First-principles data

hybrid DFT (HSE06) predicts that CuLaCsCl6 in C2, no. 5 has a calculated band gap of 3.1 eV.
r2SCAN shifted to the HSE06 gap gives Al7BN8 in Cm, no. 8 a n(589 nm, E ⊥ ab) of 2.05, a RI at 589 nm (along b) of 2.05 and a refractive index along the a axis at 589 nm of 2.08.
DFT (r2SCAN) predicts that In2HfSc5 in Pbam, no. 55 has a Sc-projected spin moment magnitude from a calculation with spin-orbit coupling of 0.50 μB, a Hf-projected spin moment magnitude from a calculation with spin-orbit coupling of 0.63 μB and a net spin moment μS from a spin-orbit calculation of 4.30 μB per formula unit.
DFT (r2SCAN) predicts that Co3Ti2Mg in P4/mmm, no. 123 has a lightness in the CIE L*a*b* color space of 77, a CIE a* of 0.00, a b* of -1 and a chroma in the CIE L*a*b* colour space of 1.
DFT (r2SCAN) gives Co4NdB in P6/mmm, no. 191 a per-atom electron population of the occupied Nd(5d) states of 2.5, an occupied Nd 5d band center relative to the Fermi level of -2.87 eV, a per-atom electron population of the occupied Co(3d) states of 7.8, an occupied Co 3d band center relative to the Fermi level of -2.38 eV, a per-atom electron population of the occupied B(2p) states of 2.7 and an occupied B 2p band center relative to the Fermi level of -4.00 eV.
r2SCAN + SOC predicts that SrSeF6 in R-3m, no. 166 has a spin splitting of the valence band of 0.00 meV, a linear-in-k valence-band spin-splitting parameter of 0.00 eV Å, a SOC-induced conduction-band spin splitting of 0.00 meV and a conduction-band spin-splitting constant α of 0.00 eV Å.
hybrid DFT (HSE06) gives Ti2VTe4 in Cm a calculated band gap of 0.5 eV.
DFT (r2SCAN) predicts that AuAgBa2 in Amm2, no. 38 has an average volume per atom of 35 Å³ per atom.
DFT (r2SCAN) predicts that SnNi2SrSb in P4/nmm, no. 129 has a hyperbolic bandwidth of 0.00 eV and a mean interband ε″ (800–2500 nm) of 23.
r2SCAN+rVV10 predicts that LaBi2 in Cmmm has a La 5d projected DOS at the Fermi level (states/eV per La atom) of 0.35, a La 4f projected DOS at the Fermi level (states/eV per La atom) of 0.12, a Bi 6s projected DOS at the Fermi level (states/eV per Bi atom) of 0.027 and a Bi 6p projected DOS at the Fermi level (states/eV per Bi atom) of 0.37.
DFT (r2SCAN) gives PtFe4Ta in F-43m, no. 216 a Ta 5d projected DOS at the Fermi level (states/eV per Ta atom) of 0.44, a Fe 3d projected DOS at the Fermi level (states/eV per Fe atom) of 0.26 and a Pt 5d projected DOS at the Fermi level (states/eV per Pt atom) of 0.13.
DFT (r2SCAN) predicts that Ga8Y3 in C2/m, no. 12 has a bare intraband plasma frequency ħω_p of 3.54 eV, a lowest principal unscreened plasma frequency of 2.97 eV, a ħω of the lowest plasmon of 14.10 eV, an opaque-surface solar absorptance α_sol of 44 %, a visible light transmittance of a 10 nm film of 17 % and a hyperbolic bandwidth of 0.00 eV.
r2SCAN+rVV10 shifted to the HSE06 gap gives C7H4Ag2O6S in P-1 a refractive index n (λ → ∞) of 1.86, a high-frequency dielectric constant of 3.48, an optical constant n at 589 nm of 1.91, a birefringence Δn at long wavelengths of 0.341, a birefringence Δn at 589 nm of 0.392 and an Abbe coefficient of 23.
DFT (r2SCAN) gives Ru2B3 in P6_3/mmc, no. 194 a Vzz at the Ru nucleus of -3.32 ×10²¹ V/m², an EFG asymmetry (Ru) of 0.00, a size of the Ru NMR quadrupolar coupling CQ of 37.0 MHz and a highest-frequency Ru NQR line of 11.1 MHz.
DFT (r2SCAN) gives RbBaN3H6 in C2/c, no. 15 an average volume of rubidium atoms by Bader partitioning of 28.7 Å3, an average volume of barium atoms by Bader partitioning of 26.9 Å3, an average volume of nitrogen atoms by Bader partitioning of 20.7 Å3 and an average volume of hydrogen atoms by Bader partitioning of 5.5 Å3.
r2SCAN+rVV10 shifted to the HSE06 gap predicts that CeCmBr6 in Amm2, no. 38 has a refractive index n (λ → ∞) of 1.91, a high-frequency dielectric constant of 3.66, an optical constant n at 589 nm of 1.94, a birefringence Δn at long wavelengths of 0.080, a birefringence Δn at 589 nm of 0.085 and an Abbe coefficient of 45.
DFT (r2SCAN) predicts that Mo2Ga2Al7 in C2/m has an average volume per atom of 16 Å³ per atom.
r2SCAN+rVV10 gives AlIn2KCl6 in P-3m1, no. 164 an energy offset between the first and second valence bands of 0.00 eV.
r2SCAN+rVV10 gives RhLaSr in R-3m, no. 166 a per-atom electron population of the occupied La(5d) states of 2.1, an occupied La 5d band center relative to the Fermi level of -1.96 eV, a per-atom electron population of the occupied La(4f) states of 0.2, an occupied La 4f band center relative to the Fermi level of -2.21 eV, a per-atom electron population of the occupied Rh(4d) states of 8.6 and an occupied Rh 4d band center relative to the Fermi level of -2.37 eV.
DFT (r2SCAN) gives Y3Pt8Au in R3m an Y 4d projected DOS at the Fermi level (states/eV per Y atom) of 0.38, a Pt 5d projected DOS at the Fermi level (states/eV per Pt atom) of 0.41 and an Au 5d projected DOS at the Fermi level (states/eV per Au atom) of 0.050.
DFT (r2SCAN) gives NiTbBC in P4/nmm, no. 129 a Tb 5d projected DOS at the Fermi level (states/eV per Tb atom) of 0.19, a Ni 3d projected DOS at the Fermi level (states/eV per Ni atom) of 0.25, a B 2p projected DOS at the Fermi level (states/eV per B atom) of 0.10 and a C 2p projected DOS at the Fermi level (states/eV per C atom) of 0.078.
r2SCAN+rVV10 gives Tl4OIBr in P21/m a calculated band gap of 2.3 eV.
DFT (r2SCAN) gives AgCuLa2 in Pmc2_1, no. 26 an ε″ (interband, 0.5 eV) of 75, an ε″ (interband, 0.75 eV) of 60, an ε″ (interband, 1 eV) of 46, an ε″ (interband, 1.25 eV) of 40, an ε″ (interband, 1.5 eV) of 27 and an ε″ (interband, 2 eV) of 12.
r2SCAN+rVV10 predicts that ULa3K4Te8 in R-3m, no. 166 has an electron eff. mass (ab plane) of 0.57 m₀ and an electron effective mass along c of 0.79 m₀.